Calculated properties

ωB97M-V/SMD//B3LYP-D4 with 12 explicit outer waters gives the monoanion [TeO(C₂HO₄)₂(OH)₃]⁻ in water solution (octahedral, singlet, ligand bound by 2 carboxyl O, protonated at carboxyl O ×2; ligand, in any protonation state: oxalate) a net IAO charge on the outer-sphere waters of -0.08 e.
ωB97M-V/SMD//B3LYP-D4 with 12 explicit outer waters predicts that the monoanion [Ge(C₃H₂O₄)₂(OH)(H₂O)]⁻ in water solution (octahedral, singlet, ligand bound by 4 carboxyl O; ligand, in any protonation state: malonate) has a net IAO charge on the outer-sphere waters of -0.19 e.